Computed values

Formula & Space group & System & Functional & Remark & Interaction energy of the pair (negative for attraction) [eV] \\
\hline
Al$_{5}$B$_{20}$C$_{2}$N$_{23}$ & P1 & middle impurity pair & r2SCAN meta-GGA & doubtful: the reference from which the result counts may be unsound & -0.484 \\
Bi$_{2}$Rh$_{7}$NiMg$_{10}$ & I4/mmm & close dopant pair & DFT-LDA & doubtful: it includes the strain energy of another functional's geometry & 0.046 \\
Zn$_{5}$AlSeTe$_{5}$ & P1 & dopants far apart & OFR2 & doubtful: it includes the strain energy of another functional's geometry & 0.107 \\
TiZrHf$_{3}$Se$_{9}$Cl & - & sheet, dopants far apart & r2SCAN meta-GGA & doubtful: it includes the strain energy of another functional's geometry & 0.152 \\
GaInSc$_{4}$ON$_{5}$ & Cm & dopants far apart & GGA-PBEsol & - & 0.213 \\
Nb8MoRh7 & I4mm & middle pair & PET-OMat-S (machine-learned potential) & doubtful: this method may have relaxed the cell to another structure than the given one & -0.281 \\
Sn$_{5}$InO$_{3}$F$_{3}$Br$_{3}$ & P1 & middle impurity pair & OFR2 & doubtful: it includes the strain energy of another functional's geometry & -0.521 \\
AlMnY$_{3}$PS$_{6}$ & P1 & close dopant pair & optB88-vdW & not the ground state; doubtful: it includes the strain energy of another functional's geometry & 0.652 \\
TaPd11Sn4 & Ama2 & far pair & r2SCAN meta-GGA & doubtful & -0.331 \\
Pt$_{16}$Sn$_{2}$W$_{9}$ & Immm & close dopant pair & GGA-PBEsol & doubtful & -0.227 \\
GaAl5GeBN8 & P1 & close pair & rev-vdW-DF2 & doubtful: it includes the strain energy of another functional's geometry & -0.720 \\
Sb$_{12}$P$_{2}$Se$_{14}$Te$_{7}$ & P1 & close dopant pair & r²SCAN+D3(BJ) & - & 0.059 \\
ordered Ga$_{7.5}$Al$_{4.5}$Se$_{6}$S$_{5}$P & Cm & dopants far apart & PBEsol+D3(BJ) & doubtful: it includes the strain energy of another functional's geometry & -0.218 \\
Al$_{4}$Au$_{7}$PtHf$_{4}$ & F$\bar{4}$3m & dopants far apart & GGA-PBEsol & doubtful & 0.281 \\
Nb8FeCo7Si8 & Fmm2 & close pair & r²SCAN+rVV10 & - & 0.092 \\
Al$_{2}$In$_{5}$CdSb$_{8}$ & I$\bar{4}$ & dopants far apart & r²SCAN+rVV10+SOC & doubtful: it includes the strain energy of another functional's geometry & 0.166 \\
Ag4Hg2Sn2S5ClSe2 & P1 & close pair & DFT-LDA & doubtful: it includes the strain energy of another functional's geometry & -1.255 \\
As$_{14}$In$_{2}$Te$_{19}$ & P1 & close dopant pair & DFT-LDA & doubtful: it includes the strain energy of another functional's geometry & -0.178 \\
Rh$_{8}$ReNb$_{7}$ & I4/mmm & middle impurity pair & GGA-PBEsol & doubtful & 0.144 \\
Zn$_{2}$Cu$_{9}$Au$_{3}$Ba$_{6}$As$_{10}$ & C2 & close dopant pair & r2SCAN meta-GGA & doubtful & -0.012 \\
Pd$_{25}$Nb$_{9}$Ge$_{2}$ & C2 & dopants far apart & HISS & doubtful: it includes the strain energy of another functional's geometry & 1.074 \\
BeAl6P2As5 & C2 & close pair & PET-OMAD-S (machine-learned potential) & doubtful: the cell, or its vacuum, may be too small for this result & 0.280 \\
Hg$_{9}$Cd$_{3}$Mg$_{3}$P$_{2}$Te$_{13}$ & P1 & dopants far apart & N12 & doubtful: it includes the strain energy of another functional's geometry & -0.264 \\
Sn$_{5}$Cu$_{10}$Te$_{13}$I$_{2}$ & P1 & dopants far apart & r2SCAN meta-GGA & - & -0.095 \\
Ni$_{2}$Ac$_{4}$Mg$_{2}$O$_{11}$N & Pm & close dopant pair & CAM-B3LYP & doubtful: it includes the strain energy of another functional's geometry & -5.280 \\
AgTi$_{7}$C$_{8}$ & Fmmm & close dopant pair & PET-MAD-S 1.6 (machine-learned potential) & - & -0.109 \\
Ti$_{5}$Zr$_{3}$PN$_{7}$ & C222 & middle impurity pair & PET-OMAD-S (machine-learned potential) & - & 0.840 \\
Ta$_{6}$S$_{11}$Br & P31m & middle impurity pair & OFR2 & doubtful: it includes the strain energy of another functional's geometry & -0.262 \\
AlGa$_{7}$SiAs$_{7}$ & P1 & close dopant pair & SOGGA & doubtful: it includes the strain energy of another functional's geometry & 0.002 \\
Pt$_{4}$AlMg$_{7}$ & C2 & middle impurity pair & r2SCAN meta-GGA & doubtful: the cell, or its vacuum, may be too small for this result & 0.028 \\
Zn$_{4}$Cd$_{2}$Mg$_{2}$AsTe$_{7}$ & Cm & middle impurity pair & r²SCAN+D3(BJ) & doubtful: it includes the strain energy of another functional's geometry & -0.010 \\
Mg$_{7}$NaC$_{12}$ & P1 & middle impurity pair & mBEEF & doubtful: it includes the strain energy of another functional's geometry & 0.078 \\